Computed values

r2SCAN+rVV10 gives Ga2Mn2S5 (P-3m1, #164) a G-modulus of 26 GPa and a Young modulus of 65 GPa.
r2SCAN+U gives the point defect v_O (q = 0) in Al2Mn3Ge3O12 garnet (O-rich) a formation energy of 4.24 eV.
r2SCAN meta-GGA predicts that Hg3Cs2C22 (Cmcm, #63) (remark: with most of the surface rearranged) has an elongation of the Wulff shape of 1.02, a flatness of the Wulff construction of 16.22, a percentage area of the main crystallographic form in the equilibrium habit of 85 %, an area-weighted mean surface energy from the Wulff construction of 0.31 J/m² and a Wulff crystal sphericity of 0.34.
r2SCAN+U predicts that Mo2CuO7 (P-1, #2) has an average volume per atom of 14.1 A^3/atom.
r2SCAN+rVV10 predicts that Na2SO4 (P6222, #180) has a magnetization M of 0.00 μB/atom.
r2SCAN meta-GGA predicts that HfMgCu2O4 (P2/m, #10) has a ρ of 6.58 g/cc, a ΔE vs. competing phases of 62 meV atom⁻¹ and an atomisation energy per atom of 5.71 eV/atom.
r2SCAN meta-GGA predicts that Li7Cu(SO4)4·4H2O (P1, #1) has a formation energy per atom of -1.65 eV/atom.
r2SCAN+rVV10 predicts that the (321) Y2SrTe4 surface (I-42d, #122) has a specific surface energy of 0.57 J/m².
r2SCAN+D4 predicts that Y2Cu2O3HSeS (R3m, #160) has a ρ of 5.28 g/cc, a ΔE vs. competing phases of 35 meV atom⁻¹ and a density of states at the Fermi energy of 0.25 per eV per atom.
r2SCAN+U, at the ground state's structure predicts that YLaI2Cl4 (R32, #155) has an estimated depth of the Ce³⁺ 5d level below the conduction band edge of 0.78 eV.
HSE06 hybrid DFT predicts that HfPbO4 (P2/c, #13) has a calculated min. direct gap of 3.25 eV and a calculated electronic band gap Eg with SOC included of 3.14 eV.
r2SCAN meta-GGA predicts that Sc6Rb2Se9 (P-31m, #162) has a formation energy per atom of -1.90 eV/atom.
r2SCAN+U gives W7O16 (Imm2, #44) an average volume per atom of 12.0 A^3/atom.
r2SCAN meta-GGA predicts that PaInO4 (I41/a, #88) has a magnetization M of 0.00 μB/atom.
r2SCAN meta-GGA predicts that Ca9Sb2B3O9As (P63/mmc, #194) has a G-modulus of 46 GPa and a Young modulus of 113 GPa.
r2SCAN meta-GGA predicts that the (11-20) kappa-phase W4Hf9S surface has a specific surface energy of 1.98 J/m².
r2SCAN meta-GGA predicts that MgGa2N2 (R-3m) has a G-modulus of 108 GPa and a Young modulus of 262 GPa.
r2SCAN meta-GGA predicts that the (110) Pb26RbSe26F surface (Cm, #8) has a specific surface energy of 0.20 J/m².
HSE06 hybrid DFT gives GaO (Pbca, #61) a magnetization M of 0.00 μB/atom.
r2SCAN meta-GGA gives Zn2Ru4Si3 (P4/mmm, #123) (remark: the magnetic order is undecided) a magnetization M of 0.02 μB/atom.
r2SCAN meta-GGA predicts that BaLaPd2 (Amm2) has a magnetization M of 0.00 μB/atom.
r2SCAN+rVV10 predicts that Rb3S2H3Se (P21/m, #11) has a formation energy per atom of -0.88 eV/atom.
HSE06 hybrid DFT gives ordered Ba0.5Sr0.5AlGeN3 (P21, #4) a formation energy per atom of -0.87 eV/atom.
r2SCAN meta-GGA predicts that RuLa3SbSiO2Br (P4/nmm, #129) has a formation energy per atom of -2.34 eV/atom.